Compound, Symmetry, Functional, Density of states at the Fermi level [per eV per atom]
Mg8NiPt2, Immm, r²SCAN, 0.32